| formula | space group | functional | result |
|---|---|---|---|
| tetragonal TaW4 | I4/m | r2SCAN meta-GGA | density 18.73 g/cc; formation energy ΔE_cp relative to the most competing phases 3 meV atom⁻¹; E_coh 8.05 eV/atom; electronic DOS g(E_F) 0.35 per eV per atom |
| Ge2SeS | Pmc21 | r2SCAN+rVV10 | density 4.75 g/cc; formation energy ΔE_cp relative to the most competing phases 31 meV atom⁻¹; E_coh 3.70 eV/atom |
| monoclinic NiGa15Si8Te8 | C2 | r2SCAN+rVV10 | density 4.89 g/cc; formation energy ΔE_cp relative to the most competing phases 102 meV atom⁻¹; E_coh 3.55 eV/atom; electronic DOS g(E_F) 0.16 per eV per atom |
| tetragonal CoPdSi | P4/nmm | r2SCAN meta-GGA | density 8.55 g/cc; formation energy ΔE_cp relative to the most competing phases 54 meV atom⁻¹; E_coh 4.95 eV/atom; electronic DOS g(E_F) 0.62 per eV per atom |